Computed values

[r²SCAN] cubic Ni3Mo [Pm-3n]: D_calc = 9.611 g/cm^3, mean nearest-neighbour distance = 2.341 Å, cell parameter a = 4.547 Å, mean distance between the molybdenum site and the 12 closest atoms = 2.542 Å
[PET-OMat-S (machine-learned potential)] Rb2SnCl6 [P-3m1]: elastic modulus C11 = 22.16 GPa, elastic modulus C12 = 7.02 GPa, elastic modulus C13 = 0.46 GPa, elastic modulus C33 = 5.46 GPa, elastic modulus C44 = -0.45 GPa
[r²SCAN] hexagonal Al3PAs2 [P63mc]: D_calc = 3.280 g/cm^3, mean nearest-neighbour distance = 2.415 Å, cell parameter a = 3.958 Å, c = 19.53 Å, mean distance between the aluminum site and the 4 closest atoms = 2.430 Å
[r²SCAN] Sr3CaO8 [P2]: highest Gamma-point phonon wavenumber of the calculated cell = 891.7 cm-1, energy of mixing ΔE_mix (reference states: SrO2 and CaO2, both in space group C2/c) = 10.32 meV/atom